Calculated properties

Within DFT-r2SCAN, a (110)-oriented film of Ir₈Mg (about 12 Å thick ({100} on the underlying cubic axes), with Pt for the outermost Ir) is found to have a density of states N(E) averaged over approximately EF ± 0.2 eV of 1.063 states/eV per atom.
The (101) surface of Zr5Ag in P4/mmm (6.1 Å film) was studied in DFT-PBEsol, where its density of states N(E) averaged over approximately EF ± 0.2 eV equals 1.545 states/eV per atom.
Sn₂Pd₄YMg (11-20) in R-3m, No. 166 (9.2 Å film) was studied in DFT-HSE06 (remark: doubtful: it includes the strain energy of another functional's geometry), where its surface energy per unit area equals 1.02 J m⁻².
Within r2SCAN+rVV10, a neutral In vacancy defect (VIn) (site 4 of 4) in In₄ScN₅ in Cm, No. 8 (30-atom cell) is found to have a net spin magnetisation per cell of 3 Bohr magnetons and a highest spin magnetic moment among all atomic sites of 0.727 Bohr magnetons.
Within r2SCAN+SOC, Cl replacing C (ClC) in Nb₈CN₄ in P4/mmm, No. 123 (1 in 4) is found to have a density of states N(E) averaged over approximately EF ± 0.4 eV of 0.567 states/eV per atom.
Within DFT-HSE06, Sn₂Ge₃SeTe₄ (11-20) in R3m, No. 160 (6.5 Å film) (remark: doubtful: the cell's symmetry or starting geometry may have kept it from a lower structure) is found to have an IP of 5.06 eV.
Within DFT-r2SCAN, RhSrF₆ in R-3m, No. 166 is found to have a highest spin magnetic moment among all atomic sites of 0.596 Bohr magnetons.
Within DFT-r2SCAN, a neutral H interstitial in TlMnSbI6 in P312 (27-atom cell, from the pure elements) is found to have an E_form of 1.34 eV.
K substituting for Rb in Cs2RbAlCl6 in Fm-3m (1 in 4) was studied in DFT-r2SCAN, where its theoretical largest eigenvalue gap in the neighborhood of the Fermi level equals 5.452 eV and its theoretical HOMO-LUMO gap equals 5.452 eV.
Pb replacing In (PbIn) (5-fold site) in In₂Mg₃O₆ in R3m, No. 160 (1 in 6) was studied in DFT-r2SCAN (remark: doubtful: the cells may differ in a second way, such as a distortion that only some of them made, so their differences needn't come from the stated change), where its lattice constant a equals 3.434 Å, its c equals 41.81 Å and its avg. dopant–NN distance (5 neighbors) equals 2.188 Å.
Ir₂HfSc (110) in P4/mmm, No. 123 (6.6 Å film) was studied in TM, where its theoretical bandgap equals 0.00 eV.
Within r2SCAN-L, ZnRhZrMg (110) in F-43m, No. 216 (4.5 Å film) (remark: doubtful: it includes the strain energy of another functional's geometry) is found to have a surface energy per unit area of 1.37 J m⁻².